DFT results

When RuAl (CsCl structure) Σ3 (112)[1-10] STGB containing Mn substituted for Al (solute coverage of 4.59 nm⁻²) is calculated with LDA + Landauer transport (remark: the same calculation in r2SCAN missed its lab check on pure metals' clean boundaries; what a magnetic solute adds depends strongly on the functional; may not be converged), the AR_↑ is 2.97 fΩ m² and the specific resistance of the spin-down channel is 1.94 fΩ m².